DFT results

Zr$_{8}$C$_{3}$N$_{4}$O in R$\bar{3}$m, No. 166, Ge$_\text{C}$ center, 1 in 6 | DFT (r2SCAN) | density of states within about 0.4 eV of the Fermi level: 0.276 states/eV per atom
HfRhPtZn in I-4m2, neutral Pt vacancy, 32-atom cell | hybrid DFT (HSE06) | density of states within about 0.4 eV of the Fermi level: 0.275 states/eV per atom
NaPoSe$_{2}$ in I4$_{1}$/amd, No. 141 | DFT (PBEsol) | density of states within about 0.4 eV of the Fermi level: 0.206 states/eV per atom
ordered LaPd$_{2}$In$_{0.5}$Al$_{1.5}$ in C222, No. 21, neutral V$_\text{Pd}$ center (site 2 of 3), 30-atom cell | DFT (r2SCAN) | density of states within about 0.4 eV of the Fermi level: 0.584 states/eV per atom
CoPt$_{9}$Sn$_{2}$ in P4/mmm, No. 123, neutral Co$_\text{Sn}$ center, 24-atom cell | r2SCAN+rVV10 (remark: not the ground state) | density of states within about 0.4 eV of the Fermi level: 0.658 states/eV per atom | spin polarisation near the Fermi level: -9.83 % | largest spin moment on one atom: 2.461 μB
ordered Ba$_{0.875}$Ca$_{0.125}$ in Fm$\bar{3}$m, No. 225, La$_\text{Ca}$ center, 1 in 4 | HISS | density of states within about 0.4 eV of the Fermi level: 1.463 states/eV per atom
Pt2InS3 in P-3m1, Cd substituting for In, 25% Cd | hybrid DFT (HSE06) | density of states within about 0.4 eV of the Fermi level: 0.161 states/eV per atom
Ca$_{3}$Sb$_{2}$P in P6$_{3}$, No. 173 | LDA+SOC | density of states within about 0.4 eV of the Fermi level: 0.210 states/eV per atom
ScPtIn2 in C2/m, neutral O interstitial, 32-atom cell | TASK | density of states within about 0.4 eV of the Fermi level: 0.387 states/eV per atom
A15 Mo$_{3}$Ir | SCAN+rVV10 | density of states within about 0.4 eV of the Fermi level: 1.000 states/eV per atom
Zr$_{2}$TiCo$_{2}$Si$_{3}$ in Cmc2$_{1}$, No. 36 | HSE12s | density of states within about 0.4 eV of the Fermi level: 0.456 states/eV per atom | energy of mixing from Zr3Co2Si3 and Ti3Co2Si3 in the Cmcm structure: 22.70 meV/atom
BaSr$_{2}$Ga$_{2}$Al$_{3}$ in P6$_{3}$/mmc, No. 194 | optB88-vdW | density of states within about 0.4 eV of the Fermi level: 0.443 states/eV per atom